First-principles data

- tetragonal SnGaPd14 [P4/mmm, tetragonal]: DFT (r2SCAN) Pd 4d orbital occupancy per atom 9.3, centre of gravity of the occupied Pd 4d states with respect to the Fermi energy -2.56 eV, Ga 4s orbital occupancy per atom 1.2, centre of gravity of the occupied Ga 4s states with respect to the Fermi energy -6.92 eV, Ga 4p orbital occupancy per atom 2.0, centre of gravity of the occupied Ga 4p states with respect to the Fermi energy -3.88 eV